Simulation summary

- Ta3Mo, (001) film, about 11 Å thick ({332} on the underlying cubic axes): r2SCAN work function 3.94 eV
- (100) TiTa₂Nb₂ surface (C2/m), 13.4-Å-thick slab: HSE06 density of states within about 0.2 eV of the Fermi level 0.950 states/eV per atom
- Ruddlesden-Popper Ba₂ZrO₄ (I4/mmm): r²SCANh calculated widest gap near the Fermi level 4.471 eV, calculated gap between filled and empty levels 4.471 eV
- PtBi2Se (R-3m): SevenNet-0 (machine-learned potential) (remark: doubtful: it relaxed to a cell whose proportions differ from the given one's by over 8%) elastic constant C44 5.77 GPa, Poisson's ratio (Hill average) 0.440, longitudinal speed of sound in a polycrystal 2.508 km/s, transverse speed of sound in a polycrystal 0.821 km/s, elastic Debye temperature 93.44 K
- Y2Sc4InN7 (Imm2), neutral Sc vacancy (site 2 of 4), 28-atom cell, from the pure elements: PBEsol (remark: doubtful) formation energy 9.59 eV
- Ba₂Pd₆CuP (R3̄m): LDA calculated band gap 0.00 eV
- (010) MnP-type IrSi surface, 4.9-Å-thick slab: r²SCAN+SOC (remark: doubtful: it includes the strain energy of another functional's geometry) surface energy 2.10 J/m²
- Sb2STe2 (P2/m), sheet, 2 layers: PET-OMAD-S+D3(BJ) (machine-learned potential) cleavage energy 0.72 J/m²